We ran DFT (r2SCAN) on Nb2Ta [No. 227] and found that its density of states within about 0.2 eV of the Fermi level is 0.705 states/eV per atom.